compound & space group & method & result \\
\hline
TaNb2WS8 & Cm & r²SCAN+rVV10 & magnetic moment per atom 0.1 μ_B/atom \\
HfTeSe & Cm & HSE06 & calculated direct gap E_g^dir 1.48 eV \\
ZnAl2Te4 & P-4m2 & r²SCAN+rVV10 & formation enthalpy -0.4 eV/atom \\
MnSiO3 & C2/c & r²SCAN+U & magnetic moment per atom 0.0 μ_B/atom \\
TlF3 & R-3c & AFQMC on cohesion (against r²SCAN) & change in cohesive energy on going from DFT to auxiliary-field QMC -0.05 eV/atom \\
YIrPtSi2 & P4/nmm & r²SCAN & mass per unit volume 10.54 g/cm³; decomposition energy (negative if stable) -27 meV/atom; atomisation energy per atom 6.45 eV/atom; density of states at the Fermi level 0.28 per eV per atom \\
DyNi4B4 & P42/nmc & GGA-PBE & shear modulus of elasticity 65 GPa; modulus of elasticity 177 GPa \\
Ca6Cu5Si7 & P-62m & r²SCAN & mean atomic volume 20 Å³/atom \\